DFT results

SnTl8O6 in No. 148 by r²SCAN+rVV10 -> calculated energy gap 1.03 eV
IrNb5Ta6 in No. 71 by r2SCAN meta-GGA -> ε″ (interband, 0.5 eV) 103, ε″ (interband, 0.75 eV) 44, ε″ (interband, 1 eV) 27, ε″ (interband, 1.25 eV) 25, ε″ (interband, 1.5 eV) 25, ε″ (interband, 2 eV) 20
C6H13NO4 in P2/c by r²SCAN+rVV10 -> average Bader volume per C atom 7.9 Å^3, average Bader volume per H atom 5.5 Å^3, average Bader volume per O atom 17.4 Å^3, average Bader volume per N atom 7.3 Å^3
Nb2TaScC4 in No. 10 by r2SCAN meta-GGA -> formation enthalpy -0.76 eV/atom
PbCuTm in No. 186 by r2SCAN meta-GGA -> bare conduction-electron plasma energy E_p 2.19 eV, lowest bare plasma energy over all polarisations 1.48 eV, energy of the lowest plasmon mode 13.49 eV, solar absorptivity of the opaque material 49 %, light transmittance τ_v of a 10 nm layer 15 %, bandwidth of hyperbolic dispersion 0.00 eV
Ga2Pt2ThLi in No. 164 by r2SCAN meta-GGA -> resistivity–mean free path product along the worst axis 18.6 ×10⁻¹⁶ Ω m²
In2Ag2Ba in No. 15 by r2SCAN meta-GGA -> CIE L* 81, color coordinate a* 2, b* 4, CIELAB chroma 5
FeLaCaO4 in No. 20 by r2SCAN meta-GGA -> average spin moment per Fe atom including induced moments 4.74 Bohr magnetons